Sc₅SeS₄ [R3̄m]; DFT-r2SCAN; Wulff shape elongation 1; degree of flatness of the equilibrium particle shape 1; surface area fraction of the dominant form on the equilibrium crystal shape 100 %; surface energy weighted by Wulff facet area fractions 0.60 J/m²; E_f of a 5 nm nanoparticle -1.947 eV atom⁻¹; degree of sphericity of the equilibrium crystal habit 0.81
NpSc₂O₆ [P4₂/mnm]; DFT-r2SCAN; Wulff shape elongation 1.24; degree of flatness of the equilibrium particle shape 1; surface area fraction of the dominant form on the equilibrium crystal shape 33 %; surface energy weighted by Wulff facet area fractions 1.17 J/m²; E_f of a 5 nm nanoparticle -3.384 eV atom⁻¹; degree of sphericity of the equilibrium crystal habit 0.94
BaPuO3 [Pnma]; DFT-r2SCAN; Wulff shape elongation 1.01; degree of flatness of the equilibrium particle shape 1.01; surface area fraction of the dominant form on the equilibrium crystal shape 38 %; surface energy weighted by Wulff facet area fractions 0.921 J/m²; E_f of a 5 nm nanoparticle -3.215 eV atom⁻¹; degree of sphericity of the equilibrium crystal habit 0.93
Ba(BF4)(PF6) [P-62m]; DFT-r2SCAN (remark: with most of the surface rearranged); Wulff shape elongation 1.15; degree of flatness of the equilibrium particle shape 1; surface area fraction of the dominant form on the equilibrium crystal shape 49 %; surface energy weighted by Wulff facet area fractions 0.27 J/m²; E_f of a 5 nm nanoparticle -3.272 eV atom⁻¹; degree of sphericity of the equilibrium crystal habit 0.94